{"formula": "GeSi4C", "sg": "#44", "case": "neutral C-on-Si antisite defect (next to 1 Ge and 3 Si), 30-atom cell", "xc": "r2SCAN", "DOS near EF (about ±0.4 eV) [states/eV per atom]": 0.021}